DFT results

compound; space group; method; result
ordered CdTe0.8Se0.2; I-4; r2SCAN+rVV10; magnetic moment per atom 0.00 μB per atom
Na2Mg2NiAl22Ti2O41; C2/m; DFT-HSE06; computed electronic band gap 4.14 eV